Fe3PbTe2 (space group P63/mmc); rVV10; electronic density of states near the Fermi level (within about 0.4 eV) 0.811 states/eV per atom; spin polarisation in the vicinity of the Fermi level -19.22 %; polycrystalline shear modulus in the Voigt-Reuss-Hill approximation 17.60 GPa; VRH Young's modulus 46.65 GPa; C11 106.8 GPa; C12 77.36 GPa
LaFe4Al8 (space group I4/mmm), (001) biaxial strain, ε = -2.25%; TM; electronic density of states near the Fermi level (within about 0.4 eV) 0.571 states/eV per atom; spin polarisation in the vicinity of the Fermi level -33.79 %; highest spin magnetic moment among all atomic sites 1.516 μ_B
Mn3IrRhS8 (space group Cm), external pressure of 4 GPa; DFT-PBEsol; electronic density of states near the Fermi level (within about 0.4 eV) 0.497 states/eV per atom; spin polarisation in the vicinity of the Fermi level -7.70 %; highest spin magnetic moment among all atomic sites 3.734 μ_B
Mo2ZnO4 (space group Fd-3m), -0.75% uniaxial strain along [110]; DFT-r2SCAN; electronic density of states near the Fermi level (within about 0.4 eV) 0.493 states/eV per atom; E(ε) − E(0) 0.197 meV/atom; uniaxial normal stress (compression negative) -0.684 GPa
MnFe3Ni8 (space group Fmmm), [001], [010] shear strain component = +1.5%; EV93; electronic density of states near the Fermi level (within about 0.4 eV) 0.862 states/eV per atom; spin polarisation in the vicinity of the Fermi level -45.13 %; highest spin magnetic moment among all atomic sites 3.132 μ_B
Co2PtAl4 (space group R3m), ordered, space group R3m, 50% unlike pairs; DFT-r2SCAN; electronic density of states near the Fermi level (within about 0.4 eV) 0.443 states/eV per atom; E_rel (reference: R-3m ordering, 100% unlike pairs) -66.74 meV/atom
Zr3Co3Zn2Hg (space group Amm2), -4.5% biaxial strain in the (001) plane, other dimensions held; DFT-r2SCAN; electronic density of states near the Fermi level (within about 0.4 eV) 0.645 states/eV per atom; spin polarisation in the vicinity of the Fermi level -9.78 %; highest spin magnetic moment among all atomic sites 1.403 μ_B
RhSn4 (space group P3121); HISS; electronic density of states near the Fermi level (within about 0.4 eV) 0.228 states/eV per atom
Au8Zn2Ga (space group C2/m); DFT-PBEsol; electronic density of states near the Fermi level (within about 0.4 eV) 0.280 states/eV per atom
Hf3Ti2Se9Te (space group P3m1), external pressure of 4.5 GPa; rev-vdW-DF2; electronic density of states near the Fermi level (within about 0.4 eV) 0.281 states/eV per atom
Mg3Cu2Hg2P4 (space group P-3m1); DFT-r2SCAN; electronic density of states near the Fermi level (within about 0.4 eV) 0.172 states/eV per atom
Ni6CuAgAl4 (space group I4/mmm); DFT-r2SCAN; electronic density of states near the Fermi level (within about 0.4 eV) 0.465 states/eV per atom; polycrystalline shear modulus in the Voigt-Reuss-Hill approximation 61.38 GPa; VRH Young's modulus 164.5 GPa; C11 289.8 GPa; C12 66.60 GPa; C13 160.5 GPa